Li2Zn [P6/mmm, #191] by DFT (PBEsol) -> atomic volume 15 Å3/atom
YSc2InN4 [C2/m, #12] by PET-MAD-S 1.6 (machine-learned potential) -> atomic volume 13 Å3/atom